Task: estimate the MACE-MPA-0 (machine-learned potential) result for monoclinic intermetallic PtCu5Sn6 in #12 ((001) plane strained biaxially by +3%).
Answer: strain-induced change in total energy 11.44 meV per atom and mean in-plane stress (negative in compression) 2.956 GPa

Q: What does optB86b-vdW give for trigonal chromium ruthenium niobium nitride CrRu4NbN6 in #164?
A: The net magnetization is 0.1 μ_B/atom.

Task: estimate the GFN1-xTB (tight binding) result for orthorhombic ordered W0.5Mo0.5Se2 in #59 (uniaxial [010] strain of -0.5%).
Answer: strain-induced change in total energy 0.110 meV per atom and tension-positive uniaxial stress -0.355 GPa

Q: What does PBE give for tetragonal tungsten nitride WN in #139 (+2.4% (001) biaxial strain, out-of-plane dimension fixed) (remark: doubtful)?
A: The strain-induced change in total energy is 31.89 meV per atom.